First-principles data

substitutional Si on the Ni sublattice at the NiAl(110)/N-terminated wurtzite AlN(000-1) coincidence interface, Γ = 1/0.93 atoms/nm², 8:11 interface supercell, twisted by 12.4°, AlN lattice strained 3.7% and -2.7% by DFT (PBEsol) (remark: the same calculation in r2SCAN missed its lab check; an idealized interface, with no sites tried inside the AlN; the conductor would break within itself first) -> Rice-Wang strengthening energy per solute atom (positive = strengthening, negative = embrittling), solute remaining on the NiAl surface -0.30 eV
ZrCl4 adsorbed on bare amorphous HfO2, coverage 0.84 per nm², intact by RPBE-D3//r2SCAN+rVV10 (remark: not checked against measurements; partly dissociated, with a bond stretched by over 18%; one small patch, and a learned potential made the glass; at best metastable, as a reacted form is lower in r2SCAN+rVV10) -> electronic adsorption energy ΔE_ads, exothermic negative -2.87 eV
Q³ α-cristobalite SiO2(101) surface (4.9 SiOH nm⁻²), band of the Si-O stretch of OH bonded to Si (mixed with the motion of the slab's own bonds; 4 modes per cell) at the reacting site after the step O-HfCl3* + glycol → O-HfCl2(OCH2CH2OH)* + HCl (earlier: HfCl4 binds at O-H and loses Cl as HCl), 1.6 nm² per periodic cell by r2SCAN+rVV10 (remark: the product may have lower forms) -> mean bond distance of the stretching bonds 1.619 Å, Cartesian interatomic force constant along the bond 27.9 eV/Å², band composition (share of the assigned motion) 76 %
4H-SiC(0001) with each top Si singly capped by H, 6.1 H per nm² of which are replaced by Cl, reaction H(surface) + HCl(g) → Cl(surface) + H2(g), 0.98 nm² slab cell by r2SCAN+rVV10 (remark: this method missed its lab check on metals; on the hexagonally stacked one of this polytype's two terraces) -> mean ΔE_rxn from zero up to this coverage -0.87 eV, average reaction energy from 3.1 per nm² to this coverage -0.75 eV